Simulation summary

When MnPdNiGa (I-4m2) is calculated with PET-OMat-S (machine-learned potential), the lowest optical phonon at the zone centre (negative if imaginary) is 115.0 cm⁻¹.